Computed values

According to LDA, wurtzite-type GaN with zinc substituted on 12.5% and silicon on 12.5% of the cation sites (cell and ions relaxed to zero stress, one Ga36Zn6Si6N48 SQS cell, single ferroelectric domain) (remark: not checked against measurements) has an elastic constant C11 of 359 GPa, an elastic constant C12 of 138 GPa, an elastic constant C13 of 103 GPa, an elastic constant C33 of 399 GPa and an elastic constant C44 of 93 GPa.

According to CCSD(T) with measured sublimation enthalpies, the reaction MoHCp(CO)3(g) + 5/2 N2H4(g) → Mo(s) + 5 HCN(g) + 3 CO(g) + 11/2 H2(g) has a reaction enthalpy at 298 K of 4.21 eV.

According to transition-state theory on ωB97M(2)//PBE0-D3(BJ), the gas-phase reaction Pb(NEtMe)2 → PbH(NEtMe) + MeN=CHMe (remark: not checked against measurements) has a log10 of the high-pressure rate constant in s⁻¹ (200 °C) of 0.1, a log10 of the high-pressure rate constant in s⁻¹ (300 °C) of 2.5 and a log10 of the high-pressure rate constant in s⁻¹ (400 °C) of 4.2.

According to r2SCAN+rVV10, 2,2,6,6-tetramethyl-3,5-heptanedione (enol) adsorbed on β-Si3N4(0001) with 6.0 NH2 and 6.0 NH per nm² (coverage 0.67 per nm², intact) has a shortest hydrogen bond (N-H···O, from the surface's H to the acceptor) of 2.23 Å.